With HSE06 hybrid DFT, we obtain for a Sn dopant on a Ga site (Sn_Ga) (site 3 of 4) in CdGa5Al5O16 (No. 8) (1 out of 5) (remark: doubtful: it includes the strain energy of another functional's geometry) an energy of substitution of 3.40 eV. Calculations on the V3Ir(110) surface (No. 225) (film 4.2 angstroms in thickness) with r2SCAN+rVV10 yield a density of electronic states g(E) within roughly 0.2 eV on either side of the Fermi level of 1.055 states/eV per atom. With r2SCAN meta-GGA, we obtain for a H dopant on an O site (H_O) (site 1 of 3) in langasite-type Ba3Ga3Si2NbO14 (x_H = 7.14%) a lattice constant a of 8.556 Å, a lattice parameter c of 5.259 Å, a mean dopant–nearest-neighbour distance of 1.519 Å and a ΔV/V (per-atom volumes) of 1.587 %. Calculations on the V2MoB4(100) surface (No. 71) (film 6.0 angstroms in thickness) with DFT (PBEsol) yield a density of electronic states g(E) within roughly 0.2 eV on either side of the Fermi level of 0.555 states/eV per atom. With r2SCAN meta-GGA, we obtain for the Rb2NaMnF6(100) surface (No. 139) (film 5.9 angstroms in thickness) an ionization potential (IP) of 5.23 eV. Calculations on a neutral Al-on-Sn antisite (Al_Sn) in Sc6AlSn (No. 123) (32-site supercell, all Δμ = 0 relative to the elemental phases) with SevenNet-0 (machine-learned potential) yield a defect formation energy of 0.90 eV. Calculations on Al5AsSb4 (I-4) with HSE12 yield a computed maximum gap around the Fermi energy of 2.061 eV and a computed E_gap (HOMO-LUMO) of 2.061 eV. With HSE06 hybrid DFT, we obtain for the Y3ZnGa2(110) surface (No. 123) (film 9.9 angstroms in thickness) (remark: doubtful: it includes the strain energy of another functional's geometry) an E_surf of 1.12 J m⁻². Calculations on the Ca3InN3(0001) surface (No. 176) (film 7.5 angstroms in thickness) with HSE06 hybrid DFT yield an ionization potential (IP) of 4.44 eV. With r2SCAN meta-GGA, we obtain for Cu2AsCl (No. 156) a density of electronic states g(E) within roughly 0.2 eV on either side of the Fermi level of 0.406 states/eV per atom and an average Fermi velocity of 4.638 10⁵ m/s. With optB88-vdW, we obtain for Ti7VC4 (No. 160) a density of electronic states g(E) within roughly 0.4 eV on either side of the Fermi level of 0.671 states/eV per atom. With r2SCAN meta-GGA, we obtain for a neutral Se vacancy (V_Se) (site 2 of 2) in Ge5S2Se2Te (No. 8) (30-site supercell, all Δμ = 0 relative to the elemental phases) (remark: doubtful: it includes the strain energy of another functional's geometry) a defect formation energy of 1.88 eV.